First-principles data

AgCuGeSe3 in Cc, (010) surface / r²SCAN / E_surf: 0.34 J/m2
(1 1 1)-oriented BeCu₂GeTe₄ surface in No. 121 / r2SCAN+rVV10 / E_surf: 0.53 J/m2
(0 1 0)-oriented M'-type GdO₄Ta surface / r²SCAN / E_surf: 0.81 J/m2
(1 0 0)-oriented GaTi₆Zn surface in No. 200 / r²SCAN / E_surf: 2.01 J/m2
Ta2N in P-31m, (10-11) surface / r2SCAN+rVV10 / E_surf: 3.28 J/m2
(0 0 1)-oriented orthorhombic MoO₄Rb₂ surface in No. 62 / r²SCAN (remark: perhaps lowered by a distortion) / E_surf: 0.29 J/m2
LiAgSiF6 in P-31c, (0001) surface / r2SCAN+rVV10 / E_surf: 0.51 J/m2
(0 1 0)-oriented Ga₃Zn₃Zr₂ surface in No. 47 / r²SCAN / E_surf: 1.69 J/m2
(2 1 1)-oriented GaSn₂Ta₅ surface in No. 140 / r²SCAN / E_surf: 2.08 J/m2
(1 0 0)-oriented CaO₃₂Pt₇S₈ surface in No. 2 / r²SCAN (remark: may be polar) / E_surf: 0.65 J/m2
(1 3 0)-oriented Mg₂PtSc surface in No. 63 / r²SCAN (remark: perhaps lowered by a distortion) / E_surf: 1.06 J/m2
PaOs in Pm-3m, (210) surface / r²SCAN (remark: perhaps lowered by a distortion) / E_surf: 1.10 J/m2
Cu5Au7 in C2/m, (20-1) surface / r²SCAN (remark: perhaps lowered by a distortion) / E_surf: 1.11 J/m2
Ag2HgGeTe2S2 in P1, (100) surface / r²SCAN (remark: perhaps lowered by a distortion) / E_surf: 0.29 J/m2
(1 3̄ 2)-oriented Al₈CoIn₃Sb₁₂ surface in No. 1 / r2SCAN+rVV10 / E_surf: 0.71 J/m2
(0 2 1)-oriented LiO₃Ta surface in No. 62 / r²SCAN / E_surf: 0.81 J/m2
(0001)-oriented DyGa₃ surface in No. 166 / r²SCAN / E_surf: 1.04 J/m2
(32̄1̄2)-oriented GeN₃Sr₃ surface in No. 148 / r²SCAN / E_surf: 0.68 J/m2
Cd2ZnSe3 in Cc, (101) surface / r2SCAN+rVV10 / E_surf: 0.50 J/m2
(1 0 1)-oriented Nb₂O₆Ra surface in No. 14 / r²SCAN / E_surf: 0.87 J/m2
(1 1 2)-oriented O₁₀Sn₄Ti surface in No. 2 / r²SCAN / E_surf: 1.10 J/m2
Sc2Ir5GaB2 in P4/mbm, (100) surface / r²SCAN / E_surf: 2.59 J/m2
(0 0 1)-oriented Fe₄Ni₅ surface in No. 123 / r²SCAN / E_surf: 2.63 J/m2
(0 1 1)-oriented LT-Mo₂O₈Zr surface / r²SCAN / E_surf: 0.44 J/m2
(0 0 1)-oriented H₆₄HfSn₁₅ surface in No. 1 / r2SCAN+rVV10 / E_surf: 0.08 J/m2
(1 1 0)-oriented CaGeLi₂Se₄ surface in No. 121 / r2SCAN+rVV10 / E_surf: 0.51 J/m2
(0 1 0)-oriented ErO₄Ta surface in No. 15 / r²SCAN / E_surf: 0.80 J/m2
(1 1̄ 1)-oriented ordered AlTe₀.₅S₂.₅ surface in No. 1 / r2SCAN+rVV10 (remark: may be polar) / E_surf: 0.48 J/m2
LiSnBr3 in R3c, (10-10) surface / r2SCAN+rVV10 / E_surf: 0.26 J/m2
(0 0 1)-oriented MoNTa surface in No. 129 / GGA-PBEsol / E_surf: 1.51 J/m2
Mg2Al7 in C2/m, (100) surface / r²SCAN / E_surf: 0.94 J/m2
(0001)-oriented InScTe₂ surface in No. 166 / r2SCAN+rVV10 / E_surf: 0.28 J/m2